First-principles data

the gas-phase reaction Al(CH3CH(CH2)CH3)I2 → Al(CH3CHCH2)I2 + CH3 / ωB97M(2)//PBE0-D3(BJ) (remark: not checked against measurements) / reaction enthalpy ΔrH at T = 298 K 335.8 kJ mol⁻¹
ion-pair production of Cl⁻ and the loosely bound complex [GeH₂]⁺ from GeH₂Cl by electron impact in the gas phase / PBE0-D3(BJ)//ωB97X-D3(BJ) (remark: not checked against measurements) / reaction threshold energy from thermochemistry at 0 K 8.42 eV
OH-terminated amorphous SiO₂ (4.1 OH nm⁻²), reaction O-H* + MoCl5 → O-MoCl4* + HCl at a full inhibitor layer of phenylphosphonic acid (bound by PhPO3H2 + OH* → PC6H6O3* + H2O; 3.4 per nm²), surface cell area 1.45 nm², p = 10 Pa / transition-state theory on rev-vdW-DF2//r2SCAN+rVV10 (remark: not checked against measurements; from a constrained structure, not a true saddle; one patch of a glass that a learned potential made; the final products' energy is unknown; the slab has a lower form; with estimated vibrations) / log10 of the net rate per site in s⁻¹ at 250 °C, ignoring competing reactions -38.7 / log10 of the net rate per site in s⁻¹ at 400 °C, ignoring competing reactions -30.2 / log10 of the net rate per site in s⁻¹ at 550 °C, ignoring competing reactions -24.8
amorphous Si₃N₄ with 4.3 NH₂ and 4.3 NH per 100 Å² of surface, reaction [C5H7O2]* + MoCp2H2 → H* + [C5H7O2]MoH(C5H5)2 (MoCp2H2 = bis(cyclopentadienyl)dihydridomolybdenum) at a full inhibitor layer of acetylacetone (enol) (bound by Hacac + NH2* → C5H7O2* + NH3; 3.4 per nm²), surface cell area 1.16 nm², p = 10 Pa / transition-state theory on HSE06-D3(BJ)//r2SCAN+rVV10 (remark: not checked against measurements; a structure isn't fully relaxed; from a constrained structure, not a true saddle; its edge-sharing tetrahedra may be unusually reactive; one patch of a glass that a learned potential made; the final products' energy is unknown; the slab has a lower form; with estimated vibrations) / log10 of the net rate per site in s⁻¹ at 150 °C, ignoring competing reactions -70.9 / log10 of the net rate per site in s⁻¹ at 250 °C, ignoring competing reactions -57.7 / log10 of the net rate per site in s⁻¹ at 350 °C, ignoring competing reactions -48.7